Calculated properties

Task: estimate the PET-MAD-S 1.6 (machine-learned potential) result for Rh12TiAl3 (Fmm2).
Answer: G_Hill 75.56 GPa, aggregate Young's modulus Y (VRH) 202.9 GPa, frequency of the highest optical mode at Γ in the computed cell 288.4 cm^-1, mixing energy relative to Rh3Al and Rh3Ti in the Pmmn structure -4.458 meV per atom, Poisson's ratio (Voigt–Reuss–Hill average) 0.343 and longitudinal sound speed in the polycrystalline material 5.539 km s⁻¹

Task: estimate the DFT-PBEsol result for the Nb4ZnSnC2(11-20) surface (P-6m2) (6.3 Å film).
Answer: surface energy σ 2.4 J/m2

Task: estimate the DFT (r2SCAN) result for the La5IrGa2(100) surface (Pbam) (7.9 Å film).
Answer: average distance from each atom to its closest neighbor 2.951 Å, slab thickness between the outermost nuclei 6.757 Å and shortest interatomic distance d_min 2.712 Å

Task: estimate the r2SCAN+rVV10 result for v_Rb⁰ (site 2 of 2) in ordered Rb0.8K0.2I (Immm) (30-atom cell).
Answer: total spin magnetic moment of the cell 0.911 Bohr magnetons and largest atomic spin magnetic moment 0.124 Bohr magnetons

Q: What does vdW-DF2 give for β-Hg (I4/mmm) (remark: doubtful)?
A: The DOS within ~0.4 eV of E_F is 0.188 states/eV per atom.

Task: estimate the MACE-MPA-0 (machine-learned potential) result for H_i⁰ in Ca6RuO8 (I4/mmm) (30-atom cell, from the pure elements).
Answer: E_f 0.2 eV

Q: What does DFT-PBEsol give for Co_Mg in Mg2FeO4 (I41/amd) (1 in 8)?
A: The lattice constant a is 5.861 Å, the unit cell dimension c is 8.242 Å, the average nearest-neighbor distance at the 6-coordinate dopant site is 1.894 Å and the relative variation of the volume per atom is -1.378 %.

Task: estimate the DFT-PBEsol result for a neutral Cr-on-Ta antisite (site 1 of 3) in Ta2CrC3 (P-3m1) (48-atom cell) (remark: doubtful).
Answer: DOS within ~0.4 eV of E_F 0.493 states/eV per atom, spin polarisation of the electronic states near the Fermi level 24.70 %, total spin magnetic moment of the cell 10.24 Bohr magnetons and largest atomic spin magnetic moment 1.588 Bohr magnetons

Q: What does DFT (LDA) give for a neutral La vacancy in La2CuGa4Al3 (P-4m2) (30-atom cell) (remark: doubtful: the average over energy may be far from the value at the Fermi level itself, and can even change the other way)?
A: The DOS within ~0.4 eV of E_F is 0.309 states/eV per atom.

Q: What does DFT-PBEsol give for Sb substituting for Te (site 1 of 3) in a sheet of W2SeTe3 (1 in 18) (remark: doubtful)?
A: The substitution energy E_sub is 1.4 eV.

Task: estimate the hybrid DFT (HSE06) result for Sc4PdAg3 (P4/mmm).
Answer: DOS within ~0.2 eV of E_F 0.628 states/eV per atom

Task: estimate the hybrid DFT (HSE06) result for the cadmium diarsenide(100) surface (P21/c) (9.6 Å film).
Answer: calculated minimum direct band gap 1.198 eV